With r2SCAN, we obtain for Mg₂SnP₂ in No. 164 a heat of formation of -0.43 eV atom⁻¹.
With r2SCAN, we obtain for ScOCl in No. 59 a heat of formation of -3.27 eV atom⁻¹. In the lab, it shows a formation enthalpy of -957.3 kJ/mol (298 K).
With r²SCAN+rVV10, we obtain for Sc₂CI₂ in No. 166 a heat of formation of -0.96 eV atom⁻¹.
Calculations on Bi₂HgTe₄ in No. 166 with optB88-vdW yield a heat of formation of -0.15 eV atom⁻¹.
With r2SCAN, we obtain for LaNi₂Ge in No. 166 a heat of formation of -0.56 eV atom⁻¹.
Calculations on RbCuPdSe5 in P21/m with r2SCAN yield a heat of formation of -0.51 eV atom⁻¹.
With HSE06, we obtain for HgW₂PS₃ in No. 187 a heat of formation of -0.64 eV atom⁻¹.
Calculations on SmCuZnAs₂ in No. 156 with r2SCAN yield a heat of formation of -0.82 eV atom⁻¹.